formula & symmetry & functional & result \\
\hline
K3Tl3SnO8 & R-3m & r2SCAN & V/N 16 Å³/atom \\
tetragonal Ba2IrPt3Sb4 & P-4m2 & r2SCAN & Sb 5s electron count per atom (filled states) 1.7; centre of gravity of the occupied Sb 5s states with respect to the Fermi energy -9.95 eV; Sb 5p electron count per atom (filled states) 3.6; centre of gravity of the occupied Sb 5p states with respect to the Fermi energy -3.85 eV \\
trigonal La3Se2S & P-3m1 & r2SCAN+rVV10 & reflectance dip wavelength 550 nm; reflectance at the dip 20 % \\
Li3SbS4 & Pmn21 & r2SCAN shifted to the HSE06 gap & n_∞ 2.10; optical dielectric constant 4.39; RI at 589 nm 2.19; double refraction at long wavelengths 0.022; Δn(589 nm) 0.026; Abbe no. 16 \\
TaAu4 & I4/mmm & r2SCAN & reflectivity at 450 nm 41 %; reflectivity at 550 nm 59 %; reflectivity at 633 nm 68 %; reflectivity at 650 nm 70 % \\
Gd10C4Cl17 & P-1 & r2SCAN+rVV10 & effective mass of electrons 3.60 mₑ \\
monoclinic Ti2TaC2 & C2/c & r2SCAN & real part of the dielectric function at 633 nm 3.9; optical dielectric constant (imaginary part, 633 nm) 20 \\
rhombohedral MgNi4P2 & R-3m & r2SCAN & resistivity × MFP, worst axis 13.1 ×10⁻¹⁶ Ω m² \\